Computed values

Calculations on Al4Bi3As [P-43m] with strained cells' levels (r2SCAN, without spin-orbit coupling) yield an electrons' deformation potential of 5.9 eV. With strained cells' levels (r2SCAN, without spin-orbit coupling), we obtain for K2Sb4S7 [C2/c] an electrons' deformation potential of 2.9 eV. Calculations on Cs3NaS2 [Ibam] with strained cells' levels (r2SCAN, without spin-orbit coupling) yield an electrons' deformation potential of 2.0 eV. Calculations on Mg5ZnO6 [C2/m] with strained cells' levels (r2SCAN, without spin-orbit coupling) yield an electrons' deformation potential of 7.5 eV. With strained cells' levels (r2SCAN, without spin-orbit coupling), we obtain for ordered Mg0.25Zn0.75Te [I-42m] an electrons' deformation potential of 5.5 eV. Calculations on rock-salt SrPo with strained cells' levels (r2SCAN, without spin-orbit coupling) yield an electrons' deformation potential of 3.1 eV. Calculations on Ag2MgGeS4 [Pc] (temperature: 900, bands: hse06, carriers: electrons, doping: 19) with strained cells' levels (r2SCAN, without spin-orbit coupling) yield an electrons' deformation potential of 4.4 eV. Calculations on Ga2Te2Se [Cc] (temperature: 600, bands: hse06, carriers: electrons, doping: 19) with strained cells' levels (r2SCAN, without spin-orbit coupling) yield an electrons' deformation potential of 2.1 eV. With strained cells' levels (r2SCAN, without spin-orbit coupling), we obtain for MgZn4Te5 [P3m1] an electrons' deformation potential of 5.6 eV. With strained cells' levels (r2SCAN, without spin-orbit coupling), we obtain for Al2Te2Se [Imm2] an electrons' deformation potential of 2.6 eV. With strained cells' levels (r2SCAN, without spin-orbit coupling), we obtain for stannite Cu2CdSiTe4 an electrons' deformation potential of 4.5 eV. With strained cells' levels (r2SCAN, without spin-orbit coupling), we obtain for Sb2Te3 [Pnma] an electrons' deformation potential of 1.9 eV. Calculations on SrSnBr4 [C2/m] with strained cells' levels (r2SCAN, without spin-orbit coupling) yield an electrons' deformation potential of 1.9 eV. Calculations on Ag2MgSiSe4 [I-4] (temperature: 600, bands: hse06, carriers: electrons, doping: 19) with strained cells' levels (r2SCAN, without spin-orbit coupling) yield an electrons' deformation potential of 4.4 eV. Calculations on Cd3Te2S [Cc] (temperature: 600, bands: hse06, carriers: electrons, doping: 19) with strained cells' levels (r2SCAN, without spin-orbit coupling) yield an electrons' deformation potential of 4.6 eV. With strained cells' levels (r2SCAN, without spin-orbit coupling), we obtain for Zn2GaO2N [Cmc21] an electrons' deformation potential of 4.6 eV. Calculations on kesterite Ag2ZnSnTe4 with strained cells' levels (r2SCAN, without spin-orbit coupling) yield an electrons' deformation potential of 4.9 eV. Calculations on ordered Mg0.5Zn0.5S [Pna21] (temperature: 900, bands: hse06, carriers: electrons, doping: 19) with strained cells' levels (r2SCAN, without spin-orbit coupling) yield an electrons' deformation potential of 5.0 eV. With strained cells' levels (r2SCAN, without spin-orbit coupling), we obtain for ordered AuTe0.5S0.5 [Cm] an electrons' deformation potential of 0.4 eV. Calculations on YSb3S6 [P21/m] with strained cells' levels (r2SCAN, without spin-orbit coupling) yield an electrons' deformation potential of 2.6 eV. With strained cells' levels (r2SCAN, without spin-orbit coupling), we obtain for CuHg2AlTe4 [I-4] (temperature: 300, bands: hse06, carriers: electrons, doping: 19) an electrons' deformation potential of 6.2 eV. With strained cells' levels (r2SCAN, without spin-orbit coupling), we obtain for CuZn2InSe4 [I-42m] an electrons' deformation potential of 5.5 eV. With strained cells' levels (r2SCAN, without spin-orbit coupling), we obtain for AlThSbO6 [P312] an electrons' deformation potential of 5.5 eV. Calculations on MgZn3Se4 [I-42m] with strained cells' levels (r2SCAN, without spin-orbit coupling) yield an electrons' deformation potential of 5.5 eV.